DFT-PBE run on Ce3In in Pm-3m finished: largest local moment = 0.96 Bohr magnetons, magnetic polarization J = 0.34 T, magnitude of the spin polarisation of the Fermi-level density of states = 44 %, lowest energy among non-FM spin configurations, referenced to FM = 19 meV per magnetic atom
r²SCAN+U run on O8V7 in C2 finished: largest local moment = 2.19 Bohr magnetons, magnetic polarization J = 0.23 T, lowest energy among non-FM spin configurations, referenced to FM = -216 meV per magnetic atom
DFT (r2SCAN) run on LiEu2CuSb2 in P-3m1 finished: largest local moment = 6.89 Bohr magnetons, magnetic polarization J = 1.07 T, magnitude of the spin polarisation of the Fermi-level density of states = 100 %, lowest energy among non-FM spin configurations, referenced to FM = 5 meV per magnetic atom
r²SCAN+U run on Fr2MnO6Te in P-6m2 finished: largest local moment = 2.55 Bohr magnetons, magnetic polarization J = 0.00 T, lowest energy among non-FM spin configurations, referenced to FM = -102 meV per magnetic atom